Within r2SCAN+rVV10, the band of the symmetric N-C stretch of CH3 bonded to N (mixed with the rock of CH3 bonded to N; Si-N stretch of N bonded to two C and Si; the higher in wavenumber of 2 such; one mode per cell) at the reacting site after the step Hf-O-H* + SiH(NMe2)3 → Hf-O-SiH(NMe2)2* + HNMe2 (earlier: HfCl4 binds at O-H and loses Cl as HCl, then H2O replaces the grafted group's Cl with OH, releasing HCl (three times)) on (101)-oriented alpha-cristobalite SiO2 with 4.9 Q3 Si-OH surface sites per nm² (1.6 nm² supercell) (remark: the product may have lower forms) is found to have an average length of the bonds undergoing the stretching vibration of 1.451 Å, a Cartesian harmonic force constant k coupling the two atoms along their bond of 21.2 eV/Å² and a weight of the assigned motion in the band of 40 %.